Simulation summary

| compound | symmetry | case | method | remark | result | observed |
|---|---|---|---|---|---|---|
| V₂SiO₄ | Fd-3m, cubic | temperature: 300 | r2SCAN+U | without scattering by spins | largest principal value of the r2SCAN+U BTE lattice thermal conductivity tensor at 300 K 42.46 W m⁻¹ K⁻¹; κ_l,avg (300 K, isotopically pure, BTE, r²SCAN+U) 42.56 W m⁻¹ K⁻¹; κ_L along a at 300 K (BTE, r2SCAN+U) 42.46 W m⁻¹ K⁻¹; lattice contribution to the thermal conductivity along b at 300 K (Peierls–Boltzmann equation, r2SCAN with a Hubbard U correction) 42.46 W m⁻¹ K⁻¹; r²SCAN+U Boltzmann transport lattice thermal conductivity κ_lat along [001] at 300 K 42.46 W m⁻¹ K⁻¹ | - |
| inverse spinel Al₂NiO₄ | Imma, orthorhombic | temperature: 300 | r2SCAN+U+rVV10 | without scattering by spins | largest principal value of the r2SCAN+U BTE lattice thermal conductivity tensor at 300 K 40.86 W m⁻¹ K⁻¹; κ_l,avg (300 K, isotopically pure, BTE, r²SCAN+U) 41.43 W m⁻¹ K⁻¹; κ_L along a at 300 K (BTE, r2SCAN+U) 40.85 W m⁻¹ K⁻¹; lattice contribution to the thermal conductivity along b at 300 K (Peierls–Boltzmann equation, r2SCAN with a Hubbard U correction) 40.86 W m⁻¹ K⁻¹; r²SCAN+U Boltzmann transport lattice thermal conductivity κ_lat along [001] at 300 K 39.45 W m⁻¹ K⁻¹ | - |
| CuMoO2 | R-3m | temperature: 300 | r2SCAN+U | without scattering by spins | largest principal value of the r2SCAN+U BTE lattice thermal conductivity tensor at 300 K 33.27 W m⁻¹ K⁻¹; κ_l,avg (300 K, isotopically pure, BTE, r²SCAN+U) 25.92 W m⁻¹ K⁻¹; κ_L along a at 300 K (BTE, r2SCAN+U) 19.99 W m⁻¹ K⁻¹; lattice contribution to the thermal conductivity along b at 300 K (Peierls–Boltzmann equation, r2SCAN with a Hubbard U correction) 19.99 W m⁻¹ K⁻¹; r²SCAN+U Boltzmann transport lattice thermal conductivity κ_lat along [001] at 300 K 33.27 W m⁻¹ K⁻¹ | - |
| TiLaSbO₆ | P6₃22, hexagonal | temperature: 300 | r2SCAN+U | - | largest principal value of the r2SCAN+U BTE lattice thermal conductivity tensor at 300 K 7.09 W m⁻¹ K⁻¹; κ_l,avg (300 K, isotopically pure, BTE, r²SCAN+U) 6.99 W m⁻¹ K⁻¹; relative weight of four-phonon processes in the scattering of heat-conducting phonons at 300 K (r2SCAN+U Boltzmann transport) 3.6 %; thermal-conductivity-weighted median phonon mean free path Λ_50 at 300 K (Boltzmann transport, r2SCAN with Hubbard U) 38.2 nm; κ_L along a at 300 K (BTE, r2SCAN+U) 7.09 W m⁻¹ K⁻¹; lattice contribution to the thermal conductivity along b at 300 K (Peierls–Boltzmann equation, r2SCAN with a Hubbard U correction) 7.09 W m⁻¹ K⁻¹ | - |
| SnMnGeO₆ | P312, trigonal | temperature: 300 | r2SCAN+U | without scattering by spins | largest principal value of the r2SCAN+U BTE lattice thermal conductivity tensor at 300 K 30.26 W m⁻¹ K⁻¹; κ_l,avg (300 K, isotopically pure, BTE, r²SCAN+U) 31.16 W m⁻¹ K⁻¹; κ_L along a at 300 K (BTE, r2SCAN+U) 30.26 W m⁻¹ K⁻¹; lattice contribution to the thermal conductivity along b at 300 K (Peierls–Boltzmann equation, r2SCAN with a Hubbard U correction) 30.26 W m⁻¹ K⁻¹; r²SCAN+U Boltzmann transport lattice thermal conductivity κ_lat along [001] at 300 K 29.72 W m⁻¹ K⁻¹ | - |
| NiCsO₂ | C2/m, monoclinic | temperature: 300 | r2SCAN+U | without scattering by spins | largest principal value of the r2SCAN+U BTE lattice thermal conductivity tensor at 300 K 11.58 W m⁻¹ K⁻¹; κ_l,avg (300 K, isotopically pure, BTE, r²SCAN+U) 4.72 W m⁻¹ K⁻¹; κ_L along a at 300 K (BTE, r2SCAN+U) 1.09 W m⁻¹ K⁻¹; lattice contribution to the thermal conductivity along b at 300 K (Peierls–Boltzmann equation, r2SCAN with a Hubbard U correction) 0.89 W m⁻¹ K⁻¹; r²SCAN+U Boltzmann transport lattice thermal conductivity κ_lat along [001] at 300 K 11.58 W m⁻¹ K⁻¹ | - |
| VLi₂O₂Cl | C2/m, monoclinic | temperature: 300 | r2SCAN+U | without scattering by spins | largest principal value of the r2SCAN+U BTE lattice thermal conductivity tensor at 300 K 5.09 W m⁻¹ K⁻¹; κ_l,avg (300 K, isotopically pure, BTE, r²SCAN+U) 4.36 W m⁻¹ K⁻¹; κ_L along a at 300 K (BTE, r2SCAN+U) 4.89 W m⁻¹ K⁻¹; lattice contribution to the thermal conductivity along b at 300 K (Peierls–Boltzmann equation, r2SCAN with a Hubbard U correction) 5.09 W m⁻¹ K⁻¹; r²SCAN+U Boltzmann transport lattice thermal conductivity κ_lat along [001] at 300 K 3.01 W m⁻¹ K⁻¹ | - |
| Mo₂O₁₁P₂ | Pc, monoclinic | temperature: 300 | r2SCAN+U | - | largest principal value of the r2SCAN+U BTE lattice thermal conductivity tensor at 300 K 3.92 W m⁻¹ K⁻¹; κ_l,avg (300 K, isotopically pure, BTE, r²SCAN+U) 2.84 W m⁻¹ K⁻¹; relative weight of four-phonon processes in the scattering of heat-conducting phonons at 300 K (r2SCAN+U Boltzmann transport) 18.0 %; thermal-conductivity-weighted median phonon mean free path Λ_50 at 300 K (Boltzmann transport, r2SCAN with Hubbard U) 30.9 nm; κ_L along a at 300 K (BTE, r2SCAN+U) 3.79 W m⁻¹ K⁻¹; lattice contribution to the thermal conductivity along b at 300 K (Peierls–Boltzmann equation, r2SCAN with a Hubbard U correction) 2.21 W m⁻¹ K⁻¹ | - |
| VMg₄O₅ | I4/m, tetragonal | temperature: 300, grain: 20 | r2SCAN+U | without scattering by spins | largest principal value of the r2SCAN+U BTE lattice thermal conductivity tensor at 300 K 33.97 W m⁻¹ K⁻¹; κ_l,avg (300 K, isotopically pure, BTE, r²SCAN+U) 35.03 W m⁻¹ K⁻¹; κ_L along a at 300 K (BTE, r2SCAN+U) 32.99 W m⁻¹ K⁻¹; lattice contribution to the thermal conductivity along b at 300 K (Peierls–Boltzmann equation, r2SCAN with a Hubbard U correction) 32.99 W m⁻¹ K⁻¹; r²SCAN+U Boltzmann transport lattice thermal conductivity κ_lat along [001] at 300 K 33.97 W m⁻¹ K⁻¹ | - |
| LiMoOF4 | P4/n | temperature: 300 | r2SCAN+U+rVV10 | without scattering by spins | largest principal value of the r2SCAN+U BTE lattice thermal conductivity tensor at 300 K 4.00 W m⁻¹ K⁻¹; κ_l,avg (300 K, isotopically pure, BTE, r²SCAN+U) 2.59 W m⁻¹ K⁻¹; κ_L along a at 300 K (BTE, r2SCAN+U) 1.85 W m⁻¹ K⁻¹; lattice contribution to the thermal conductivity along b at 300 K (Peierls–Boltzmann equation, r2SCAN with a Hubbard U correction) 1.85 W m⁻¹ K⁻¹; r²SCAN+U Boltzmann transport lattice thermal conductivity κ_lat along [001] at 300 K 4.00 W m⁻¹ K⁻¹ | - |
| CuNaO₂ | Cmcm, orthorhombic | temperature: 300 | r2SCAN+U | - | largest principal value of the r2SCAN+U BTE lattice thermal conductivity tensor at 300 K 16.36 W m⁻¹ K⁻¹; κ_l,avg (300 K, isotopically pure, BTE, r²SCAN+U) 8.26 W m⁻¹ K⁻¹; relative weight of four-phonon processes in the scattering of heat-conducting phonons at 300 K (r2SCAN+U Boltzmann transport) 15.5 %; thermal-conductivity-weighted median phonon mean free path Λ_50 at 300 K (Boltzmann transport, r2SCAN with Hubbard U) 9.2 nm; κ_L along a at 300 K (BTE, r2SCAN+U) 3.64 W m⁻¹ K⁻¹; lattice contribution to the thermal conductivity along b at 300 K (Peierls–Boltzmann equation, r2SCAN with a Hubbard U correction) 4.57 W m⁻¹ K⁻¹ | - |
| Rh₃Pt₃Co₄Mg₃Cu₁₃O₂₆ | R3, rhombohedral | temperature: 300, grain: 50 | r2SCAN+U | - | largest principal value of the r2SCAN+U BTE lattice thermal conductivity tensor at 300 K 31.13 W m⁻¹ K⁻¹; κ_l,avg (300 K, isotopically pure, BTE, r²SCAN+U) 26.68 W m⁻¹ K⁻¹; relative weight of four-phonon processes in the scattering of heat-conducting phonons at 300 K (r2SCAN+U Boltzmann transport) 14.4 %; thermal-conductivity-weighted median phonon mean free path Λ_50 at 300 K (Boltzmann transport, r2SCAN with Hubbard U) 358.6 nm; κ_L along a at 300 K (BTE, r2SCAN+U) 23.95 W m⁻¹ K⁻¹; lattice contribution to the thermal conductivity along b at 300 K (Peierls–Boltzmann equation, r2SCAN with a Hubbard U correction) 23.95 W m⁻¹ K⁻¹ | - |
| Ni₂ZnO₄ | I4₁/a, tetragonal | temperature: 300 | r2SCAN+U | without scattering by spins | largest principal value of the r2SCAN+U BTE lattice thermal conductivity tensor at 300 K 23.30 W m⁻¹ K⁻¹; κ_l,avg (300 K, isotopically pure, BTE, r²SCAN+U) 22.20 W m⁻¹ K⁻¹; κ_L along a at 300 K (BTE, r2SCAN+U) 20.77 W m⁻¹ K⁻¹; lattice contribution to the thermal conductivity along b at 300 K (Peierls–Boltzmann equation, r2SCAN with a Hubbard U correction) 20.77 W m⁻¹ K⁻¹; r²SCAN+U Boltzmann transport lattice thermal conductivity κ_lat along [001] at 300 K 23.30 W m⁻¹ K⁻¹ | - |
| FeNi₂F₆ | P4₂/mnm, tetragonal | temperature: 300 | r2SCAN+U | without scattering by spins | largest principal value of the r2SCAN+U BTE lattice thermal conductivity tensor at 300 K 14.00 W m⁻¹ K⁻¹; κ_l,avg (300 K, isotopically pure, BTE, r²SCAN+U) 11.52 W m⁻¹ K⁻¹; κ_L along a at 300 K (BTE, r2SCAN+U) 10.11 W m⁻¹ K⁻¹; lattice contribution to the thermal conductivity along b at 300 K (Peierls–Boltzmann equation, r2SCAN with a Hubbard U correction) 10.11 W m⁻¹ K⁻¹; r²SCAN+U Boltzmann transport lattice thermal conductivity κ_lat along [001] at 300 K 14.00 W m⁻¹ K⁻¹ | - |
| Zn₂CuAs₂O₆ | Pbam, orthorhombic | temperature: 300 | r2SCAN+U | without scattering by spins | largest principal value of the r2SCAN+U BTE lattice thermal conductivity tensor at 300 K 1.87 W m⁻¹ K⁻¹; κ_l,avg (300 K, isotopically pure, BTE, r²SCAN+U) 1.63 W m⁻¹ K⁻¹; κ_L along a at 300 K (BTE, r2SCAN+U) 1.40 W m⁻¹ K⁻¹; lattice contribution to the thermal conductivity along b at 300 K (Peierls–Boltzmann equation, r2SCAN with a Hubbard U correction) 1.57 W m⁻¹ K⁻¹; r²SCAN+U Boltzmann transport lattice thermal conductivity κ_lat along [001] at 300 K 1.87 W m⁻¹ K⁻¹ | - |
| NiGe₂SiO₇ | P1, triclinic | temperature: 300 | r2SCAN+U | without scattering by spins | largest principal value of the r2SCAN+U BTE lattice thermal conductivity tensor at 300 K 12.44 W m⁻¹ K⁻¹; κ_l,avg (300 K, isotopically pure, BTE, r²SCAN+U) 11.30 W m⁻¹ K⁻¹; κ_L along a at 300 K (BTE, r2SCAN+U) 10.83 W m⁻¹ K⁻¹; lattice contribution to the thermal conductivity along b at 300 K (Peierls–Boltzmann equation, r2SCAN with a Hubbard U correction) 10.79 W m⁻¹ K⁻¹; r²SCAN+U Boltzmann transport lattice thermal conductivity κ_lat along [001] at 300 K 11.97 W m⁻¹ K⁻¹ | - |
| V₂O₅ | C2/m, monoclinic | temperature: 300 | r2SCAN+U | - | largest principal value of the r2SCAN+U BTE lattice thermal conductivity tensor at 300 K 3.05 W m⁻¹ K⁻¹; κ_l,avg (300 K, isotopically pure, BTE, r²SCAN+U) 1.78 W m⁻¹ K⁻¹; relative weight of four-phonon processes in the scattering of heat-conducting phonons at 300 K (r2SCAN+U Boltzmann transport) 29.9 %; thermal-conductivity-weighted median phonon mean free path Λ_50 at 300 K (Boltzmann transport, r2SCAN with Hubbard U) 2.7 nm; κ_L along a at 300 K (BTE, r2SCAN+U) 1.10 W m⁻¹ K⁻¹; lattice contribution to the thermal conductivity along b at 300 K (Peierls–Boltzmann equation, r2SCAN with a Hubbard U correction) 3.05 W m⁻¹ K⁻¹ | V2O5 (Pmmn): thermal conductivity = 4.4 W/(m K) (298 K) |
| 2H-CuYO₂ | P6₃/mmc, hexagonal | temperature: 300 | r2SCAN+U | - | largest principal value of the r2SCAN+U BTE lattice thermal conductivity tensor at 300 K 29.84 W m⁻¹ K⁻¹; κ_l,avg (300 K, isotopically pure, BTE, r²SCAN+U) 23.80 W m⁻¹ K⁻¹; relative weight of four-phonon processes in the scattering of heat-conducting phonons at 300 K (r2SCAN+U Boltzmann transport) 9.4 %; thermal-conductivity-weighted median phonon mean free path Λ_50 at 300 K (Boltzmann transport, r2SCAN with Hubbard U) 180.8 nm; κ_L along a at 300 K (BTE, r2SCAN+U) 20.14 W m⁻¹ K⁻¹; lattice contribution to the thermal conductivity along b at 300 K (Peierls–Boltzmann equation, r2SCAN with a Hubbard U correction) 20.14 W m⁻¹ K⁻¹ | - |
| BeCu₂O₂ | I4/mmm, tetragonal | temperature: 300, grain: 20 | r2SCAN+U | - | largest principal value of the r2SCAN+U BTE lattice thermal conductivity tensor at 300 K 28.49 W m⁻¹ K⁻¹; κ_l,avg (300 K, isotopically pure, BTE, r²SCAN+U) 23.06 W m⁻¹ K⁻¹; relative weight of four-phonon processes in the scattering of heat-conducting phonons at 300 K (r2SCAN+U Boltzmann transport) 12.9 %; thermal-conductivity-weighted median phonon mean free path Λ_50 at 300 K (Boltzmann transport, r2SCAN with Hubbard U) 77.5 nm; κ_L along a at 300 K (BTE, r2SCAN+U) 19.88 W m⁻¹ K⁻¹; lattice contribution to the thermal conductivity along b at 300 K (Peierls–Boltzmann equation, r2SCAN with a Hubbard U correction) 19.88 W m⁻¹ K⁻¹ | - |
| WV₂O₈ | P2₁/c, monoclinic | temperature: 300 | r2SCAN+U | - | largest principal value of the r2SCAN+U BTE lattice thermal conductivity tensor at 300 K 2.45 W m⁻¹ K⁻¹; κ_l,avg (300 K, isotopically pure, BTE, r²SCAN+U) 2.11 W m⁻¹ K⁻¹; relative weight of four-phonon processes in the scattering of heat-conducting phonons at 300 K (r2SCAN+U Boltzmann transport) 12.7 %; thermal-conductivity-weighted median phonon mean free path Λ_50 at 300 K (Boltzmann transport, r2SCAN with Hubbard U) 10.9 nm; κ_L along a at 300 K (BTE, r2SCAN+U) 2.14 W m⁻¹ K⁻¹; lattice contribution to the thermal conductivity along b at 300 K (Peierls–Boltzmann equation, r2SCAN with a Hubbard U correction) 2.34 W m⁻¹ K⁻¹ | - |
| NiMgB₈O₁₄ | Amm2, orthorhombic | temperature: 300 | r2SCAN+U | without scattering by spins | largest principal value of the r2SCAN+U BTE lattice thermal conductivity tensor at 300 K 33.28 W m⁻¹ K⁻¹; κ_l,avg (300 K, isotopically pure, BTE, r²SCAN+U) 31.12 W m⁻¹ K⁻¹; κ_L along a at 300 K (BTE, r2SCAN+U) 33.28 W m⁻¹ K⁻¹; lattice contribution to the thermal conductivity along b at 300 K (Peierls–Boltzmann equation, r2SCAN with a Hubbard U correction) 28.09 W m⁻¹ K⁻¹; r²SCAN+U Boltzmann transport lattice thermal conductivity κ_lat along [001] at 300 K 29.22 W m⁻¹ K⁻¹ | - |
| TiHf₂O₆ | P4₂/mnm, tetragonal | temperature: 300 | r2SCAN+U | - | largest principal value of the r2SCAN+U BTE lattice thermal conductivity tensor at 300 K 10.21 W m⁻¹ K⁻¹; κ_l,avg (300 K, isotopically pure, BTE, r²SCAN+U) 9.47 W m⁻¹ K⁻¹; relative weight of four-phonon processes in the scattering of heat-conducting phonons at 300 K (r2SCAN+U Boltzmann transport) 8.7 %; thermal-conductivity-weighted median phonon mean free path Λ_50 at 300 K (Boltzmann transport, r2SCAN with Hubbard U) 32.3 nm; κ_L along a at 300 K (BTE, r2SCAN+U) 8.94 W m⁻¹ K⁻¹; lattice contribution to the thermal conductivity along b at 300 K (Peierls–Boltzmann equation, r2SCAN with a Hubbard U correction) 8.94 W m⁻¹ K⁻¹ | - |
| 2H-ScCuO₂ | P6₃/mmc, hexagonal | temperature: 300 | r2SCAN+U | - | largest principal value of the r2SCAN+U BTE lattice thermal conductivity tensor at 300 K 37.13 W m⁻¹ K⁻¹; κ_l,avg (300 K, isotopically pure, BTE, r²SCAN+U) 27.66 W m⁻¹ K⁻¹; relative weight of four-phonon processes in the scattering of heat-conducting phonons at 300 K (r2SCAN+U Boltzmann transport) 11.8 %; thermal-conductivity-weighted median phonon mean free path Λ_50 at 300 K (Boltzmann transport, r2SCAN with Hubbard U) 94.0 nm; r²SCAN+U Boltzmann transport lattice thermal conductivity κ_lat along [001] at 300 K 37.13 W m⁻¹ K⁻¹ | - |
| Tl2TiO3 | Pnma | temperature: 300 | r2SCAN+U | - | largest principal value of the r2SCAN+U BTE lattice thermal conductivity tensor at 300 K 1.83 W m⁻¹ K⁻¹; κ_l,avg (300 K, isotopically pure, BTE, r²SCAN+U) 1.01 W m⁻¹ K⁻¹; relative weight of four-phonon processes in the scattering of heat-conducting phonons at 300 K (r2SCAN+U Boltzmann transport) 17.3 %; thermal-conductivity-weighted median phonon mean free path Λ_50 at 300 K (Boltzmann transport, r2SCAN with Hubbard U) 2.6 nm; κ_L along a at 300 K (BTE, r2SCAN+U) 0.56 W m⁻¹ K⁻¹; lattice contribution to the thermal conductivity along b at 300 K (Peierls–Boltzmann equation, r2SCAN with a Hubbard U correction) 1.83 W m⁻¹ K⁻¹ | - |